formula	space group	system	method	remark	result
tetragonal C2ZnN2	I-42d, No. 122	at 8 GPa	HSE06+BSE	doubtful: the result may have an error that comes from the set-up or the analysis	energy of the lowest bright exciton 5.267 eV
SiC2N4	Pn-3m	+3.6% biaxial strain in the (111) plane, other dimensions held	G0W0+BSE	doubtful: the result may have an error that comes from the set-up or the analysis	energy of the lowest bright exciton 5.394 eV; onset of strong absorption (10 per μm) 5.322 eV; reflectance at 589 nm 5.637 %; refractive index at 589 nm 1.623
triclinic C10H18Br2N4S2Sn	P-1, No. 2	-	HSE06+BSE	-	energy of the lowest bright exciton 3.449 eV; refractive index at 589 nm with excitons 2.065
hexagonal gadolinium oxide	-	-	HSE06+BSE	doubtful: the k-points may have missed a band edge, or a crossing of bands	energy of the lowest bright exciton 5.330 eV
tetragonal Y2VAsO8	I-4, No. 82	-	HSE06+BSE	doubtful: the result may have an error that comes from the set-up or the analysis	energy of the lowest bright exciton 3.830 eV
orthorhombic C4H6O2	Fdd2, No. 43	-	HSE06+BSE	doubtful: the result may have an error that comes from the set-up or the analysis	energy of the lowest bright exciton 5.151 eV